Simulation summary

Calculations on InGaZnO4 (space group R3m) with 6.25% Zr substitution on the Ga sublattice (7.7×10²⁰ cm⁻³) (Ga/Zn layer-ordered crystal, periodic neutral dopants, pristine r2SCAN cell, no SOC) with r²SCAN (remark: the same calculation in HSE06 missed its lab check) yield a free-carrier optical mass for light polarised along c (rigid-band host, equal electron concentration) of 0.395 m_e and an optical effective mass normal to c of the undoped host at the same electron density in the rigid-band approximation of 0.389 m_e.

Calculations on Si3Ge in the P-4m2 structure with 3.12% substitution of Ge by As (3.8×10²⁰ cm⁻³) (long-range-ordered alloy, regularly spaced neutral dopants, constrained to the pristine r2SCAN cell, no SO coupling) with LAK on r²SCAN geometries (remark: the same calculation in HSE06 missed its lab check) yield a free-carrier optical mass for light polarised along c (rigid-band host, equal electron concentration) of 0.368 m_e and an optical effective mass normal to c of the undoped host at the same electron density in the rigid-band approximation of 0.487 m_e.

Calculations on R3m InGaZnO4 with 11.1% of the Zn atoms replaced by Hf (1.4×10²¹ cm⁻³) (Ga/Zn layer-ordered crystal, periodic neutral dopants, pristine r2SCAN cell, no SOC) with LAK on r²SCAN geometries (remark: the same calculation in HSE06 missed its lab check) yield a free-carrier optical mass for light polarised along c (rigid-band host, equal electron concentration) of 0.957 m_e and an optical effective mass normal to c of the undoped host at the same electron density in the rigid-band approximation of 0.535 m_e.

Calculations on P-doped Si3Ge (P-4m2) with 12.5% of the Ge sites substituted (1.5×10²¹ cm⁻³) (long-range-ordered alloy, regularly spaced neutral dopants, constrained to the pristine r2SCAN cell, no SO coupling) with r²SCAN (remark: the same calculation in HSE06 missed its lab check) yield a free-carrier optical mass for light polarised along c (rigid-band host, equal electron concentration) of 0.491 m_e and an optical effective mass normal to c of the undoped host at the same electron density in the rigid-band approximation of 0.447 m_e.

With r²SCAN, we obtain for ZnO (P63mc) with Lu on 2.78% of the Zn sites (1.2×10²¹ cm⁻³) (periodic array of neutral dopants, at the undoped r2SCAN lattice, no spin-orbit coupling) (remark: the same calculation in HSE06 missed its lab check) a free-carrier optical mass for light polarised along c (rigid-band host, equal electron concentration) of 0.457 m_e and an optical effective mass normal to c of the undoped host at the same electron density in the rigid-band approximation of 0.477 m_e.

With TASK on r²SCAN geometries, we obtain for ZnO (P63mc) with F on 2.78% of the O sites (1.2×10²¹ cm⁻³) (periodic array of neutral dopants, at the undoped r2SCAN lattice, no spin-orbit coupling) (remark: the same calculation in HSE06 missed its lab check) a free-carrier optical mass for light polarised along c (rigid-band host, equal electron concentration) of 0.447 m_e and an optical effective mass normal to c of the undoped host at the same electron density in the rigid-band approximation of 0.467 m_e.

With TASK on r²SCAN+rVV10 geometries, we obtain for 2H-WS2 (P63/mmc) with P on 6.25% of the S sites (2.3×10²¹ cm⁻³) (bulk layered crystal, periodic array of neutral dopants, at the undoped r2SCAN+rVV10 lattice, no spin-orbit coupling) (remark: the same calculation in HSE06 missed its lab check) a m_opt,c of the pristine host under rigid-band hole doping to the same carrier concentration of 1.17 m_e and a conductivity effective mass perpendicular to c for the undoped host with rigid bands at the same hole concentration of 0.724 m_e.

Calculations on R3m InGaZnO4 with 11.1% of the In atoms replaced by Ta (1.4×10²¹ cm⁻³) (Ga/Zn layer-ordered crystal, periodic neutral dopants, pristine r2SCAN cell, no SOC) with HSE06 on r²SCAN geometries (remark: this method missed its lab check) yield a free-carrier optical mass for light polarised along c (rigid-band host, equal electron concentration) of 1.05 m_e and an optical effective mass normal to c of the undoped host at the same electron density in the rigid-band approximation of 0.514 m_e.

With LAK on r²SCAN geometries, we obtain for Mg-substituted GaN (P63mc, Ga-site dopant fraction 2.08%, dopant density 9.2×10²⁰ cm⁻³) (without spin-orbit coupling, periodic arrangement of neutral dopant atoms, undoped bulk r2SCAN cell dimensions) (remark: the same calculation in HSE06 missed its lab check) a m_opt,c of the pristine host under rigid-band hole doping to the same carrier concentration of 1.50 m_e and a conductivity effective mass perpendicular to c for the undoped host with rigid bands at the same hole concentration of 1.46 m_e.

With LAK on r²SCAN geometries, we obtain for R3m InGaZnO4 with 2.78% of the O atoms replaced by H (1.4×10²¹ cm⁻³) (crystal with Ga and Zn in separate layers, periodic array of neutral dopants, site beside 1 Ga and 3 Zn, at the undoped r2SCAN lattice, site symmetry m, no spin-orbit coupling) (remark: the same calculation in HSE06 missed its lab check) a free-carrier optical mass for light polarised along c (rigid-band host, equal electron concentration) of 0.518 m_e and an optical effective mass normal to c of the undoped host at the same electron density in the rigid-band approximation of 0.444 m_e.

Calculations on B-doped ZnO (P63mc, 6.25% of Zn sites substituted, 2.6×10²¹ cm⁻³) (without spin-orbit coupling, periodic arrangement of neutral dopant atoms, undoped bulk r2SCAN cell dimensions) with r²SCAN (remark: the same calculation in HSE06 missed its lab check) yield a free-carrier optical mass for light polarised along c (rigid-band host, equal electron concentration) of 0.570 m_e and an optical effective mass normal to c of the undoped host at the same electron density in the rigid-band approximation of 0.592 m_e.

Calculations on R3m InGaZnO4 with 25% of the Zn atoms replaced by Ti (3.1×10²¹ cm⁻³) (Ga/Zn layer-ordered crystal, periodic neutral dopants, pristine r2SCAN cell, no SOC) with TASK on r²SCAN geometries (remark: the same calculation in HSE06 missed its lab check; dopant states pin the Fermi level, so the carrier count is an estimate) yield a free-carrier optical mass for light polarised along c (rigid-band host, equal electron concentration) of 1.01 m_e and an optical effective mass normal to c of the undoped host at the same electron density in the rigid-band approximation of 0.502 m_e.